| Formula | Theory | Shortest Cl–Mo bond length between adsorbate and surface [angstrom] | d(C–H) in the adsorbate [angstrom] | d(C–Si) in the adsorbate [angstrom] | r_max(Si–Cl), adsorbate-internal bonds [angstrom] |
|---|---|---|---|---|---|
| SiCl3CH3 on Mo(110) | rev-vdW-DF2 | 2.71 | 1.10 | 1.84 | 2.10 |